DFT results

Crystal	Symmetry	Case	Method	Remark	Result
Sc2HfN2	R-3m	-	HSE06+D3(BJ)	-	cell volume per atom 13.6 Å3/atom
cubic MgRhPdZn	F-43m	-	HSE06 hybrid DFT	doubtful: it includes the strain energy of another functional's geometry	ΔE<sub>f</sub> -0.74 eV per atom
Sc2Ni2Zn	Immm	-	DFT (PBEsol)	-	cell volume per atom 15.3 Å3/atom
AlInGa4P4Sb2	P1, triclinic	-	r2SCAN meta-GGA	-	cell volume per atom 23.8 Å3/atom
rhombohedral CaMgSe<sub>2</sub>	R-3m	with the lattice vectors of CaMgS<sub>2</sub>	r2SCAN meta-GGA	-	mean nearest-neighbour (NN) spacing 2.689 Å; mean bond length between the Se site and its 6 nearest neighbours 2.728 Å
rhombohedral Pb<sub>5</sub>Sn<sub>2</sub>S<sub>5</sub>Se<sub>2</sub>	R3m	-	LC-ωPBE+SOC	-	calculated E<sub>g</sub> 3.44 eV
monoclinic CaGeP<sub>2</sub>O<sub>8</sub>	C2/m	-	DFT (PBEsol)	without LO-TO splitting	maximum zone-center phonon frequency (no LO-TO splitting) 1180 cm⁻¹
Hf5BN4	I4/m	at 1.5 GPa	HSE06 hybrid DFT	-	cell volume per atom 12.0 Å3/atom
triclinic H<sub>4</sub>MgCdO<sub>4</sub>	P1	-	mTASK	doubtful	harmonic mean of the directional hole effective masses 1.536 m_0
CaBiS2Br	C2/m	-	r²SCAN+D3(BJ)	-	cell volume per atom 26.9 Å3/atom
PbCd3Te4	Cm	-	r2SCAN meta-GGA	-	lowest zone-center optical phonon frequency (negative if imaginary) 19.21 cm⁻¹
L10 VIr	-	+1% isotropic strain within the (100) plane	revTPSS	-	average DOS within approximately ±0.2 eV of the Fermi level 1.081 states/eV per atom; avg. Fermi velocity v<sub>F</sub> 4.508 10⁵ m/s; energy difference ΔE with respect to the unstrained lattice 4.793 meV/atom; avg. in-plane stress (+ = tension) 5.946 GPa
H3SBr	R3m	-1.5% uniaxial strain along [1-100]	r²SCAN+D3(BJ)	doubtful: it relaxed to a cell whose proportions differ from the given one's by over 8%; without LO-TO splitting	maximum zone-center phonon frequency (no LO-TO splitting) 2161 cm⁻¹
VWRhNi	Pmmm	-	DFT (PBEsol)	-	ΔE<sub>f</sub> -0.20 eV per atom
hexagonal Mo<sub>2</sub>RuAl<sub>3</sub>	P6<sub>3</sub>/mmc	-	MACE-MPA-0 (machine-learned potential)	-	Hill shear modulus 79.43 GPa; Hill-averaged Young's modulus 207.9 GPa; C<sub>11</sub> 264.1 GPa; C<sub>12</sub> 106.6 GPa; C<sub>13</sub> 141.5 GPa; C<sub>33</sub> 353.7 GPa
tetragonal SrPdCl<sub>4</sub>	I4/mcm	-	DFT (PBEsol)	-	Debye temperature Θ<sub>D</sub> from the average sound velocity 221.1 K